Computed values

Formula	Symmetry	Theory	Remark	Mixing enthalpy with respect to P21/m ZrS3 and P21/m ZrTe3 [meV per atom]
monoclinic ZrTe2S	P2_1/m	DFT-LDA	doubtful: it includes the strain energy of another functional's geometry	6.972